Calculated properties

## Bi2CuNi (P-3m1, No. 164)
GAM results
remark: without LO-TO splitting
maximum zone-center phonon frequency (no LO-TO splitting): 175 cm⁻¹

## AlCoMn2 (F-43m, No. 216), +3% (110) biaxial strain, out-of-plane dimension fixed
DFT-PBEsol results
remark: doubtful; without LO-TO splitting
maximum zone-center phonon frequency (no LO-TO splitting): 362 cm⁻¹

## SiBr3 (R-3), at 3 GPa
HSE06+D3 results
remark: without LO-TO splitting
maximum zone-center phonon frequency (no LO-TO splitting): 583 cm⁻¹

## AuCaAs (P-6m2, No. 187), +3% [1-100] uniaxial strain
optPBE-vdW results
remark: without LO-TO splitting
maximum zone-center phonon frequency (no LO-TO splitting): 172 cm⁻¹

## LaSi2 (I41/amd), on the lattice of YSi2
PET-OMat-S (machine-learned potential) results
remark: without LO-TO splitting
maximum zone-center phonon frequency (no LO-TO splitting): 425 cm⁻¹

## PbSc (Cmcm, No. 63)
DFT (r2SCAN) results
remark: without LO-TO splitting
maximum zone-center phonon frequency (no LO-TO splitting): 202 cm⁻¹

## BiZn2Sr2SbF2 (P4mm, No. 99)
DFT (r2SCAN) results
remark: without LO-TO splitting
maximum zone-center phonon frequency (no LO-TO splitting): 257 cm⁻¹

## moncheite (platinum ditelluride), [1-100]–[11-20] shear strain: +2.25%
PET-MAD-S 1.6 (machine-learned potential) results
remark: without LO-TO splitting
maximum zone-center phonon frequency (no LO-TO splitting): 164 cm⁻¹